DFT results

Calculations on neutral interstitial Nb (Nb_i) in Ba3MgTaNbO9 (P3m1) (30-atom host supercell) with r2SCAN yield a net μ_spin per cell of 3 Bohr magnetons.
Calculations on Br replacing N (BrN) in zinc-blende InN (substituted fraction x = 1/16) with optB86b-vdW (remark: doubtful: the moment doesn't fit the electron count, so bands are partly filled on this k-mesh) yield a net μ_spin per cell of 0.590 Bohr magnetons and a maximum local spin moment of 0.019 Bohr magnetons.
With AM05, we obtain for Cl replacing Se (ClSe) (site 1 of 2) in Li2BaSiSSe3 (Cm) (substituted fraction x = 1/12) a net μ_spin per cell of 0.998 Bohr magnetons and a maximum local spin moment of 0.246 Bohr magnetons.
Calculations on P substituting for O (site 2 of 3) in LaBiAl2O6 (Imm2) (16.7% P) with WC (remark: doubtful) yield a net μ_spin per cell of 0.157 Bohr magnetons and a maximum local spin moment of 0.044 Bohr magnetons.
Calculations on P replacing Si (PSi) (site 8 of 10) in SnGeSi10 (Pmm2) (substituted fraction x = 1/20) with OFR2 (remark: doubtful) yield a net μ_spin per cell of 0.096 Bohr magnetons and a maximum local spin moment of 0.011 Bohr magnetons.
Calculations on Br replacing O (BrO) in paratellurite (TeO2) (substituted fraction x = 1/16) with optPBE-vdW yield a net μ_spin per cell of 1 Bohr magnetons and a maximum local spin moment of 0.372 Bohr magnetons.
Calculations on Mg replacing Cu (MgCu) in Na5CuO2S (P4/mmm) (substituted fraction x = 1/4) with PBEsol yield a net μ_spin per cell of 0.926 Bohr magnetons and a maximum local spin moment of 0.036 Bohr magnetons.
With HSE06, we obtain for Zn replacing In (ZnIn) in InCuFe2Se4 (I-42m) (substituted fraction x = 1/4) (remark: doubtful) a net μ_spin per cell of 0.000 Bohr magnetons and a maximum local spin moment of 3.508 Bohr magnetons.
With r2SCAN, we obtain for a neutral missing P atom (VP) in Sr3Ca3As4P2 (P-62m) (36-atom host supercell) a net μ_spin per cell of 1 Bohr magnetons and a maximum local spin moment of 0.096 Bohr magnetons.
With MVS, we obtain for Mg substituting for Ni (site 1 of 2) in alpha-NiMoO4 (C2/m) (1 in 4) a net μ_spin per cell of 5.998 Bohr magnetons and a maximum local spin moment of 1.664 Bohr magnetons.
With HISS, we obtain for S replacing Cl (SCl) (site 3 of 3) in ReCl3 (R-3m) (substituted fraction x = 1/18) a net μ_spin per cell of 1 Bohr magnetons.
Calculations on neutral interstitial Nb (Nb_i) in Y6TaNbO14 (C2/m) (44-atom host supercell) with r2SCAN yield a net μ_spin per cell of 1 Bohr magnetons and a maximum local spin moment of 0.469 Bohr magnetons.